crystal  symmetry  method  remark  energy of mixing from PbO2 and SnO2 in the Pnma structure [meV/atom]
tin lead oxide (Sn3PbO8)  Pm  OFR2  doubtful: it includes the strain energy of another functional's geometry  10.68